DFT results

C6H6As2Cl4N2 (P-1)
functional: r2SCAN+rVV10
elastic constant (C44): 7.4 GPa
elastic constant (C55): 7.8 GPa
elastic constant (C66): 3.3 GPa
elastic constant (C14): -1.4 GPa
elastic constant (C15): 0.7 GPa
elastic constant (C16): -0.2 GPa